Calculated properties

W substituting for Al at the Σ9 (221)[1-10] symmetric tilt grain boundary in CsCl-type NiAl, substituting on the most compressed Al site, one solute atom per 0.74 nm² by DFT-r2SCAN (remark: not checked against measurements) => solute segregation energy, referenced to a substitutional site in bulk NiAl (negative values favour segregation) -0.55 eV
otherwise H-terminated Ge(001)-(2×1), reaction AsH3(g) → AsH2* + H* (dissociative adsorption; AsH2 goes to the Ge atom and H to the Sn atom) at the two atoms of one dimer (bare Ge and bare Sn), A = 2.56 nm² per surface cell by r2SCAN+rVV10 => As–Ge distance for the bond formed in the reaction, in the product 2.45 angstrom, H–Sn distance for the bond formed in the reaction, in the product 1.72 angstrom
the gas-phase dissociation Co(tBu-dad)2 → Co(tBu-dad) + tBu-dad, tBu-dad: 1,4-di-tert-butyl-1,4-diazabutadiene by PBE0-D3(BJ)//ωB97X-D3(BJ) (remark: not checked against measurements; a ground state's spin is unsure) => 0 K bond dissociation energy 3.49 eV
beta-gallium(III) oxide (space group C2/m, No. 12), Os_Ga, charge +2, spin 3/2, on the Ga site with 6 O at a mean 2.00 Å, about Cs symmetry, nucleus: Ga with 6 O at 1.90 to 2.19 Å, 3.17 Å from the atom with the most spin, mean of 2 alike by DD-PBE0 on HSE06 geometries (remark: the isotropic part lacks core polarization) => isotropic hf interaction constant a of ⁶⁹Ga 20.2 MHz, axial hyperfine coupling constant b of ⁶⁹Ga (with A∥ = a + 2b) 1.27 MHz
GaN (gallium(III) nitride), Ru_Ga, charge -1, spin 2, about Cs symmetry, nucleus: N with 3 Ga at 1.90 Å and 1 Ru at 2.15 Å, 2.15 Å from the atom with the most spin, mean of 2 alike by DFT-HSE06 (remark: the ground state is unsure) => p-orbital spin population in the atom's PAW sphere 0.079 electrons
saddle point for N diffusing into ferromagnetic Ni(111), 2.1 × 10¹⁴ N atoms/cm², between the preferred subsurface site in the top 2.15 Å and the preferred site 2.15–4.3 Å deep by rev-vdW-DF2 => height of N relative to the top atomic plane of the clean surface -2.12 angstrom, shortest d(N–Ni) 1.69 angstrom, QTAIM charge of N -0.84 e, change in slab magnetic moment -3.0 μ_B
gas-phase ligand exchange Nb((CH3)3CN)(N(CH3)2)3 + Zn(C2H5)2 → Nb((CH3)3CN)(N(CH3)2)2(C2H5) + Zn(N(CH3)2)(C2H5) by PBE0-D3(BJ)//ωB97X-D3(BJ) (remark: not checked against measurements) => heat of reaction ΔH at 298 K 61.2 kJ/mol
gaseous Hf(OMe)4(OMe2), name: (dimethyl ether)tetramethoxohafnium by ωB97M-V without VV10//ωB97X-D3(BJ) (remark: not checked against measurements) => mean static electronic polarisability 21.0 Å^3